Simulation summary

r2SCAN ΔSCF on r2SCAN+rVV10 geometries gives an O atom (bonded to O and Si of the surface) of adsorbed atomic O on amorphous SiO2 surface with OH at an areal density of 4.1 nm⁻² (0.69 nm⁻² coverage) (remark: not checked against measurements; one small patch, and a learned potential made the glass; the surface is metastable, as it has a lower form; a bond of the surface opens) an initial-state part of the O 1s shift (relative to O bonded to 2 H in gaseous H2O) of 2.49 eV.